formula & symmetry & case & method & surface formation energy [J/m²] \\
\hline
UCo$_{2}$B$_{2}$ & I4/mmm, #139 & (105)-oriented surface & r²SCAN & 2.3 \\
Bi2Ga4O9 & Pbam & (010) surface & r²SCAN & 0.8 \\